DFT results

According to rev-vdW-DF2, the reaction Ru(chd)(CO)3* + O* → Ru(chd)(CO)2* + CO2* on Ru(10-11) (chd: 1,3-cyclohexadiene) (remark: this method missed its lab check; only an estimate, as no saddle converged) has an ETS − EIS, with the reactants adsorbed separately as the initial state of 1.65 eV.

At the ωB97M-V//ωB97X-D3(BJ) level, the gas-phase dissociation SH(OiPr)⁻ → SH⁻ + OiPr (remark: not checked against measurements) shows an energy of dissociation at 0 K of 0.61 eV.